Simulation summary

Calculations on trigonal Sn2ThO6 (space group P-31m, #162) with BLYP (remark: doubtful: it includes the strain energy of another functional's geometry) yield a ΔE_f of -2.37 eV atom⁻¹. With PBE, we obtain for GaAlAs2 (space group Pmn21) a ΔE_f of -0.42 eV atom⁻¹. With r2SCAN, we obtain for trigonal PbTaCSn (space group P3m1, #156) (remark: doubtful: it includes the strain energy of another functional's geometry) a ΔE_f of 0.51 eV atom⁻¹. Calculations on rhombohedral AlGa2InS6 (space group R3, #146) with PBE yield a ΔE_f of -0.61 eV atom⁻¹. Calculations on monoclinic Al3In3NSb5 (space group Pm, #6) with PBE+D4 (remark: doubtful: it includes the strain energy of another functional's geometry) yield a ΔE_f of 0.01 eV atom⁻¹. Calculations on hexagonal Nb3C2 (space group P6_3/mmc, #194) with r2SCAN yield a ΔE_f of -0.48 eV atom⁻¹. With MACE-MPA-0+D3(BJ) (machine-learned potential), we obtain for orthorhombic Hf2ScCsO6 (space group Amm2, #38) a ΔE_f of -3.27 eV atom⁻¹. With r2SCAN, we obtain for SnSiO4 (space group C2/m) a ΔE_f of -2.17 eV atom⁻¹. With PBE, we obtain for trigonal BiRb3SbCl9 (space group P3m1, #156) a ΔE_f of -1.45 eV atom⁻¹. With BLYP, we obtain for trigonal GeIn2Sb2Te7 (space group P3m1, #156) (remark: doubtful: it includes the strain energy of another functional's geometry) a ΔE_f of -0.10 eV atom⁻¹. With PBE, we obtain for tetragonal SnGeSe4 (space group I-4, #82) a ΔE_f of -0.28 eV atom⁻¹. With PBEsol, we obtain for cubic AlAgLi2 (space group F-43m, #216) a ΔE_f of -0.25 eV atom⁻¹.